Simulation summary

| Compound | Symmetry | Case | measured | Theory | Remark | Result |
|---|---|---|---|---|---|---|
| AgSn5Sb4 | I4/mmm | - | - | DFT-r2SCAN | - | density of states within about 0.2 eV of the Fermi level 0.504 states/eV per atom |
| Hf<sub>3</sub>WCo<sub>2</sub>Ge<sub>3</sub> | Amm2, #38 | lattice fixed to that of Ti<sub>3</sub>WCo<sub>2</sub>Ge<sub>3</sub> | - | HISS | - | density of states within about 0.2 eV of the Fermi level 0.263 states/eV per atom |
| PdAuCu<sub>3</sub> | C2/c, #15 | shear strain of +1.5% between the [010] and [100] directions | - | DFT (LDA) | - | density of states within about 0.2 eV of the Fermi level 0.301 states/eV per atom |
| Cu<sub>3</sub>Ir<sub>4</sub> | I4/mmm, #139 | - | - | LDA (VWN) | - | density of states within about 0.2 eV of the Fermi level 0.846 states/eV per atom |
| CoTaMo4 | Cmmm | on the lattice of TiTaMo4 | - | rMS-RPBEl | - | density of states within about 0.2 eV of the Fermi level 0.893 states/eV per atom; spin polarisation near the Fermi level 15.13 %; largest spin moment on one atom 1.808 μB |
| rhombohedral AgSbTe<sub>2</sub> | - | - | - | OFR2 | - | density of states within about 0.2 eV of the Fermi level 0.254 states/eV per atom; mean Fermi velocity 6.387 10⁵ m/s; energy relative to the Cmmm structure -88.10 meV/atom |
| NbO<sub>2</sub> | I4<sub>1</sub>/amd, #141 | - | NbO2 (tetragonal, I41/a): shear modulus = 97.19 GPa (296 K, Hill average from single-crystal constants, ultrasonic pulse), Poisson's ratio = 0.319 (296 K, Hill average from single-crystal constants, ultrasonic pulse), longitudinal speed of sound = 7.832 km/s (296 K, Hill average from single-crystal constants, ultrasonic pulse) | DFT-PBEsol | - | density of states within about 0.2 eV of the Fermi level 0.248 states/eV per atom; shear modulus (Hill average) 102.7 GPa; Young's modulus (Hill average) 263.2 GPa; energy relative to the I41/a structure 18.52 meV/atom; Poisson's ratio (Hill average) 0.282; longitudinal speed of sound in a polycrystal 7.541 km/s |
| PtCo<sub>4</sub>Ni<sub>3</sub> | Pmm2, #25 | biaxially strained by -2% in the (010) plane | - | DFT-HSE06 | doubtful: the cells may be in different spin or electronic states, so their differences needn't come from the stated change | density of states within about 0.2 eV of the Fermi level 0.337 states/eV per atom; spin polarisation near the Fermi level -34.77 %; largest spin moment on one atom 2.238 μB |
| AlMo<sub>5</sub> | Cmmm, #65 | biaxially strained by -1.5% in the (010) plane | - | DFT-PBEsol | - | density of states within about 0.2 eV of the Fermi level 0.727 states/eV per atom; energy relative to the unstrained cell 6.588 meV/atom; mean in-plane stress, positive in tension -4.829 GPa |
| Re2MoTe6 | C2/m | on the lattice of Ta2MoTe6 | - | DFT (LDA) | - | density of states within about 0.2 eV of the Fermi level 0.875 states/eV per atom |
| ScSb | Pm-3m | - | - | mBEEF | - | density of states within about 0.2 eV of the Fermi level 1.111 states/eV per atom; mean Fermi velocity 3.361 10⁵ m/s |
| InTe2 | C2/m | - | - | WC | - | density of states within about 0.2 eV of the Fermi level 0.469 states/eV per atom |
| Pd<sub>6</sub>In | R-3, #148 | - | - | HISS | - | density of states within about 0.2 eV of the Fermi level 0.525 states/eV per atom |
| Hf<sub>3</sub>SSe<sub>3</sub>Te<sub>2</sub> | Cm, #8 | - | - | vdW-DF-C09 | - | density of states within about 0.2 eV of the Fermi level 0.126 states/eV per atom |
| Y<sub>3</sub>Fe<sub>2</sub>Au | P4/mmm, #123 | lattice fixed to that of Y<sub>3</sub>Ru<sub>2</sub>Au | - | DFT-HSE06 | - | density of states within about 0.2 eV of the Fermi level 0.518 states/eV per atom; spin polarisation near the Fermi level -1.15 %; largest spin moment on one atom 3.244 μB |
| YNiAu<sub>4</sub> | F-43m, #216 | - | - | DFT (LDA) | - | density of states within about 0.2 eV of the Fermi level 0.621 states/eV per atom |